{"compound": "(0001) surface of GaN with hydrogen coverage outside the reaction site and a single silicon atom in the nearest like top-layer position not bonded to that site", "system": "reaction CH3* + H* → CH4(g) (recombinative desorption) at two neighbouring top atoms (Ga-CH3 and Ga-H), θ(H) = 3/4, in-plane cell area 1.05 nm²", "method": "rev-vdW-DF2//r2SCAN+rVV10", "remark": "not checked against measurements; includes a rearrangement after desorption; its electronic state is in doubt", "energy needed to release the adsorbed product into the gas phase [eV]": -0.13}
{"compound": "α-cristobalite SiO2(101) with 2.4 OSiMe3 and 2.4 OH per nm²", "system": "etch step (*O)Si(CH3)3 + COF2(g) → (*O)SiF(CH3)2 + CH3(COF)(g) (COF2 replacing CH3), 1.63 nm² cell", "method": "r2SCAN+rVV10", "remark": "not checked against measurements; a better way to the gas may need less", "energy of the desorbed gaseous product relative to its adsorbed state [eV]": 0.62}
{"compound": "Si(111) with every top Si atom bearing a single H", "system": "etch step (*Si)GeBr3 + Br(g) → *Si• + GeBr4(g) (Br• breaking the last Ge-Si back bond, from the Ge side), surface area of 1.15 nm² per cell", "method": "rev-vdW-DF2//r2SCAN+rVV10", "remark": "not checked against measurements", "energy of the desorbed gaseous product relative to its adsorbed state [eV]": 0.39}
{"compound": "H-terminated Ge(001)-(2×1) except at the reaction site", "system": "reaction GeH3* + H* → GeH2* + H2(g) (elimination from an adsorbed fragment; the group's H leaves with the other site's H) at neighbouring atoms of two dimers in one row (Ge-GeH3 and Ge-H), A = 2.56 nm² per surface cell", "method": "r2SCAN+rVV10", "remark": "not checked against measurements; includes a rearrangement after desorption", "energy needed to release the adsorbed product into the gas phase [eV]": -1.31}
{"compound": "Cl-covered Si(001)-2×1", "system": "reaction GeH4(g) + Cl* → GeH3* + HCl(g) (exchange with a surface group; the two bonds swap partners) at a surface Ge atom next to Si, 2.36 nm² cell", "method": "HSE06-D3(BJ)//r2SCAN+rVV10", "remark": "not checked against measurements; includes a rearrangement after desorption", "energy needed to release the adsorbed product into the gas phase [eV]": -0.13}
{"compound": "TiN(111), with a full layer of NH in the places of the next N", "system": "reaction N-H* + Hf(NMe2)4 → N-Hf(NMe2)3* + HNMe2 (first ligand exchange), A = 0.93 nm² per surface cell", "method": "rev-vdW-DF2//r2SCAN+rVV10", "remark": "not checked against measurements; includes a rearrangement after desorption", "energy needed to release the adsorbed product into the gas phase [eV]": -0.65}
{"compound": "Ir(111) with 1.0×10¹⁴ Br/cm² on its terrace", "system": "etch step *Ir + *Br → IrBr(g) (the Ir is an adatom, and takes Br from the terrace), surface area of 1.02 nm² per cell", "method": "rev-vdW-DF2//r2SCAN+rVV10", "remark": "not checked against measurements; the open-shell product is less sure", "energy of the desorbed gaseous product relative to its adsorbed state [eV]": 5.42, "desorption energy of the gaseous product relative to its most stable adsorbed state found [eV]": 5.87}
{"compound": "amorphous Si₃N₄ slab bearing 4.3 NH₂ and 4.3 NH per square nanometer of surface", "system": "etch step (*N)2(*NH)Si(NH2) + HF(g) + HF(g) → (*N)(*NH)SiF(NH2) + *NH + HF(g) (HF breaking the Si-N back bond (to *N), with a second HF as the proton's relay), four-coordinate Si site, Si-N = 1.71/1.71/1.81/1.85 Å in the initial state, 1.81 Å bond dissociates, 1.16 nm² periodic cell", "method": "rev-vdW-DF2//r2SCAN+rVV10", "remark": "not checked against measurements; a better way to the gas may need less; its edge-sharing tetrahedra may be unusually reactive; one patch of a glass that a learned potential made; one site of one small amorphous model; the surface is metastable, as it has a lower form", "energy required to desorb the volatile reaction product [eV]": 0.54}